formula; symmetry; case; theory; remark; CBM effective mass [m0]; experimental value
BaCaHgP2; Cmc2_1; -; hybrid DFT (HSE06); -; 0.19; -
C3H9ClSi; P2_1/m; strained +1.8% in shear between [001] and [010]; HSE06+D3; -; 0.55; -
NaAgCrO4; I-4; -; hybrid DFT (HSE06); -; 1.40; -
NiAs-type BaO; P63/mmc; at 4 GPa; DFT (LDA); -; 0.49; BaO (phase not stated) at ambient pressure: electron mass = 0.86 m_e (500 to 700 K, polaron, Hall mobility)
Ca2AlNbO6; C2/m; -; TASK; -; 1.26; -
Pb2TiSiO6; P4/mmm; -; DFT (r2SCAN); doubtful; 0.66; -
Mg6Zn4Se2TeS7; Pm; -; DFT (r2SCAN); -; 0.22; -
O1-NiO2; P-3m1; -; HSE06+D3; -; 0.85; -